Formula, Space group, Case, Method, Remark, Result
Bi2Al4O9, Pbam, "F substituting for O (site 4 of 4), 1 in 18", DFT-PBEsol, -, cell length a 7.675 Å; cell length b 8.154 Å; cell parameter along the c axis 5.739 Å; mean distance between the dopant and its 2 nearest neighbours 1.868 Å; relative change in volume per atom 0.338 %
Ti2STe2Se, -, free-standing 2D crystal, DFT (LDA), doubtful, cell length b 12.22 Å
Zn2PBr, R3m, "S substituting for P, under +1% of biaxial strain in the (0001) plane (on the ordered crystal's own axes), 1 in 7", DFT-PBE, -, cell length a 4.025 Å; cell parameter along the c axis 21.88 Å; mean distance between the dopant and its 4 nearest neighbours 2.385 Å; relative change in volume per atom -0.222 %
hexagonal ordered In0.5Ga0.5S, P-6m2, "neutral sulfur vacancy defect (Vac_{S}) (next to 3 In), cell size N_atoms = 32", HSE06@PBE, -, computed largest energy gap near the Fermi level 1.131 eV; computed energy gap between occupied and unoccupied states 1.131 eV